DFT results

HSE predicts that the cubic HfCrRuAl(110) surface [F-43m] (15.4 Å thin film) has a largest spin moment on one atom of 3.618 μB.
GGA-PBEsol gives monoclinic SrAsH [P21/m] a volume of 21.4 Å³ per atom.
PET-OMat-S (machine-learned potential) predicts that the hexagonal zinc telluride(11-20) surface [P6422] (9.2 Å thin film) has a surface energy of 0.27 J/m². When ZnTe (F-43m) is measured, the surface energy is 0.56 J/m² ((110) face, fracture energy, fracture experiments).
r²SCAN gives the orthorhombic Sr2Ir2CuSi3(010) surface [Amm2] (6.3 Å thin film) a mean distance to the nearest neighbour of 2.559 Å, a distance between the film's outermost nuclei of 4.671 Å and a shortest distance between two atoms of 2.333 Å.